Q: What does r2SCAN give for fluorite-type CuAl2 [Fm-3m]?
A: The mass density is 4.14 g/cm³, the decomposition energy ΔE_d (compound minus competing phases) is -51 meV per atom, the atomization energy per atom is 3.90 eV per atom and the Fermi-level density of states is 0.27 per eV per atom.
Measurements on CuAl2 (θ, tetragonal, I4/mcm) find a density of 4.34 g/cm³.

Q: What does r²SCAN+rVV10 give for zinc beryllium selenide (ZnBe₃Se₄) [Pmn2₁]?
A: The V/N is 18.3 Å^3/atom.

Task: estimate the r²SCAN+U+V (U and V by linear response) result for K2MgCrF6 [P4/mmm] (element: Cr).
Answer: largest atomic magnetic moment from r²SCAN+U+V 3.18 Bohr magnetons

Task: estimate the r2SCAN result for CsLiO₄S [P6₃].
Answer: mass density 3.42 g/cm³, decomposition energy ΔE_d (compound minus competing phases) 10 meV per atom and atomization energy per atom 4.42 eV per atom

Task: estimate the r2SCAN result for lithium iron nickel germanide (LiFe₂Ni₆Ge₄) [P6/mmm].
Answer: maximum magnetic moment on an individual atom 3.29 Bohr magnetons, magnetic polarization J 0.00 T, Fermi-level spin polarization magnitude 0.0 % and energy of the lowest non-ferromagnetic order relative to the ferromagnetic state -79 meV per magnetic atom

Task: estimate the r2SCAN result for BrLuO [Pmmn].
Answer: heat of formation -3.12 eV per atom

Task: estimate the r2SCAN result for O₇P₂V₂ [C2/m].
Answer: heat of formation -2.40 eV per atom

Q: What does PBE give for AgB₂CuS₄ [I4̄]?
A: The computed band-gap energy is 1.92 eV.

Q: What does r2SCAN give for Hf4Ta2O13 [C2]?
A: The high-frequency dielectric constant ε_∞ (r2SCAN) is 5.12.

Task: estimate the r2SCAN result for sodium oxide (Na₂O₂) [Fddd].
Answer: heat of formation -1.08 eV per atom
When Na2O2 (P-62m) is measured, the formation enthalpy is -510.9 kJ/mol (298 K).

Q: What does r²SCAN+U give for Br₆Cs₇I₅V₂ [C2/m]?
A: The magnetic moment per atom is 0.00 Bohr magnetons per atom.

Q: What does PBEsol give for Li₂O₅SiTi [P4/nmm]?
A: The V/N is 10.1 Å^3/atom.